Computed values

Compound  Space group  Case  Functional  Result
Cu2Sn  P4/nmm  -  vdW-DF3-opt2  formation energy -0.01 eV/atom
IrTe6Cl3  R-3c  temperature: 300, mass of: Cl, mass: 79.9  Boltzmann equation in r2SCAN+rVV10, with Cl's mass set to 79.9  average lattice thermal conductivity at 300 K (BTE, r2SCAN) with the atomic mass of one element changed 0.90 W/(m K); maximum directional κL at 300 K from the r2SCAN phonon Boltzmann transport equation with one element's mass modified 1.85 W/(m K); lowest directional κL at 300 K (r2SCAN, phonon BTE, mass of one element altered) 0.43 W/(m K); κL,max/κL,min at 300 K (r²SCAN, BTE, mass of one element modified) 4.33; mean phonon thermal conductivity of the isotopically pure crystal at 300 K from the Boltzmann transport equation in r2SCAN, with the mass of one element altered 0.91 W/(m K); mean fractional linewidth ⟨Γ/ω⟩ at T = 300 K from the phonon BTE (r2SCAN, one element assigned a different mass) 2.70 %